Computed values

At the HSE06+BSE level, CaMgPN$_3$ (space group Cm, #8) (periodic 1/1 multilayer) shows a binding energy of the lowest Q = 0 exciton of 0.551 eV, a power reflection coefficient at 589 nm of 13.99 % and an index of refraction n for 589 nm light of 2.195.